First-principles data

| crystal | symmetry | functional | result | observed |
|---|---|---|---|---|
| As2TeSeS | P21/c | optB86b-vdW | density 5.02 g/cm³; energy above competing phases 15 meV/atom | - |
| VNiSi2 | Immm | r2SCAN | density 5.67 g/cm³; energy above competing phases 54 meV/atom; cohesive energy 5.14 eV/atom; states at Fermi level 0.29 per eV per atom | - |
| CrTe2 (chromium ditelluride) | Pa-3 | r2SCAN | density 6.69 g/cm³; energy above competing phases 69 meV/atom; cohesive energy 2.99 eV/atom; states at Fermi level 0.57 per eV per atom | - |
| SrNi4CuSi3 | Cmcm | r2SCAN | density 6.09 g/cm³; energy above competing phases 7 meV/atom; cohesive energy 4.78 eV/atom; states at Fermi level 0.38 per eV per atom | - |
| PdAgGa2 | C2/m | r2SCAN | density 8.92 g/cm³; energy above competing phases 25 meV/atom; cohesive energy 3.48 eV/atom; states at Fermi level 0.21 per eV per atom | - |
| CaMnTiN3 | Cm | r2SCAN | density 4.48 g/cm³; energy above competing phases 132 meV/atom; cohesive energy 5.22 eV/atom; states at Fermi level 0.26 per eV per atom | - |
| Ni3Mn9O16 | P1 | r2SCAN+U | density 5.10 g/cm³; energy above competing phases 13 meV/atom | - |
| Fe2AlB2 | I41/amd | r2SCAN | density 5.88 g/cm³; energy above competing phases 9 meV/atom; cohesive energy 5.37 eV/atom; states at Fermi level 0.16 per eV per atom | - |
| La2NbAg | R-3m | r2SCAN | density 7.64 g/cm³; energy above competing phases 216 meV/atom; cohesive energy 4.21 eV/atom; states at Fermi level 0.68 per eV per atom | - |
| Ag4PtSe3 | P-1 | r2SCAN+rVV10 | density 9.05 g/cm³; energy above competing phases 66 meV/atom; cohesive energy 3.51 eV/atom; states at Fermi level 0.06 per eV per atom | - |
| K2Nd2Sb2O | I4/mmm | PBEsol | density 4.82 g/cm³; energy above competing phases 58 meV/atom; states at Fermi level 0.22 per eV per atom | - |
| LaYSc2O6 | P42mc | r2SCAN | density 5.34 g/cm³; cohesive energy 7.14 eV/atom | - |
| Co2N (dicobalt nitride) | Pn-3m | r2SCAN | density 6.09 g/cm³; states at Fermi level 0.203 per eV per atom | Co2N (Pnnm): density = 7.66 g/cm³ (X-ray density) |
| BiCuVO6 | P-1 | r2SCAN+rVV10 | density 6.56 g/cm³; energy above competing phases 68 meV/atom; cohesive energy 4.76 eV/atom | - |
| Ba3La2Sb4 | P41 | r2SCAN | density 5.67 g/cm³; energy above competing phases 34 meV/atom; cohesive energy 4.08 eV/atom | - |
| Sc2Si5Sb3 | P21/m | r2SCAN+rVV10 | density 4.19 g/cm³; energy above competing phases 98 meV/atom; cohesive energy 4.44 eV/atom; states at Fermi level 0.09 per eV per atom | - |